{"formula": "reaction Mo(PhEt)2* → Mo(PhEt)* + PhEt* on Mo(110) precovered with 9.1 H per nm²", "case": "1.75 nm² cell, PhEt: ethylbenzene", "xc": "harmonic transition-state theory on RPBE//rev-vdW-DF2", "remark": "the path may rise further; only an estimate, as no saddle converged; may be too fast, as any rise to the separated fragments isn't counted; the reactant is unbound in this method, so this means little", "log10 of the forward rate constant in s⁻¹ (200 °C)": 0.1, "log10 of the forward rate constant in s⁻¹ (300 °C)": 2.2, "log10 of the forward rate constant in s⁻¹ (400 °C)": 3.8}
{"formula": "fluorine-terminated m-HfO2(001) with a bridging F density of 7.6 nm⁻²", "case": "surface O atom (bonded to H and 2 Hf; 0.1 Å below the adsorbate-free surface's top heavy atom) beside reacted HF (split into F (on Hf) and H (on O)), adsorbed at a surface density of 0.95 × 10¹⁴ per cm²", "xc": "r2SCAN ΔSCF on r2SCAN+rVV10 geometries", "remark": "its lab check passed, but had no case like this; one of several forms of this termination; the surface is metastable, as it has a lower form; other products may be lower", "core-level O 1s binding energy (from the vacuum level of the adsorbate-free surface, calibrated to one measured line) [eV]": 538.12, "core-level O 1s binding-energy shift (relative to the substrate's own line) [eV]": 1.68, "initial-state part of the O 1s shift (relative to the substrate's own line) [eV]": 0.43, "final-state (screening) part of the O 1s shift (relative to the substrate's own line) [eV]": 1.25}
{"formula": "Al4Mo", "sg": "Cm", "xc": "RPBE//rev-vdW-DF2", "formation energy [eV/atom]": -0.24}
{"formula": "the gas-phase dissociative ionization e⁻ + BMe3(NCMe) → BMe2(NCMe)⁺ + CH3 + 2 e⁻", "case": "NCMe: acetonitrile", "xc": "r2SCAN-D4//ωB97X-D3(BJ)", "remark": "not checked against measurements", "thermochemical threshold energy at 0 K [eV]": 8.14}